Computed values

| crystal | space group | system | theory | remark | ideal tensile strength σ_ideal at the first Cauchy stress maximum [GPa] | ideal strength to Young's modulus ratio |
|---|---|---|---|---|---|---|
| aluminum oxide Al2O3 | R-3c, #167 | corundum structure, uniaxial tension along [10-10], all other stress components relaxed | DFT (r2SCAN) | this method missed its lab check | 29.7 | 0.068 |